AgAu4Sn (C2/m, monoclinic) | r2SCAN | enthalpy of formation -0.03 eV atom⁻¹
Pt2RhSn (P4/mmm, tetragonal) | r2SCAN | volume-specific absorption cross-section σ_abs/V of a small sphere in H₂O (400–700 nm) 10 μm²/μm³ | volume-specific absorption cross-section σ_abs/V of a small sphere in H₂O (700–1350 nm) 2.2 μm²/μm³